First-principles data

Formula; Space group; Functional; Lowest optical phonon frequency at Γ (imaginary shown as negative) [cm⁻¹]
Ru2GeSi; P4/mmm; MACE-MPA-0 (machine-learned potential); 97.21